Computed values

Formula; System; Method; Remark; Energy change on moving the solute from an interstitial site in bulk Cu to the segregation site [eV]
C atom at a Σ9 [1-10] asymmetric tilt boundary with (111)/(-1-15) boundary planes in fcc Cu; energetically preferred interstitial position, 1.00 nm² of boundary area per solute atom; DFT-r2SCAN; this method missed its lab check; -0.67